First-principles data

| Compound | System | Method | Strain energy [meV atom⁻¹] | Mean biaxial stress (tension positive) [GPa] |
|---|---|---|---|---|
| palmierite-type Ba3Nb2O8 | (0001) in-plane biaxial strain of -0.8% | DFT-PBEsol | 0.656 | -0.782 |